Computed values

We ran GGA-PBEsol on tetragonal Mg2SnSiSb4 (I-4) and found that its mass density is 4.415 g/cm³, its mean nearest-neighbour distance is 2.668 Å, its cell parameter a is 6.453 Å, its lattice parameter c is 12.33 Å and its mean radius of the first coordination shell around the antimony site is 2.579 Å.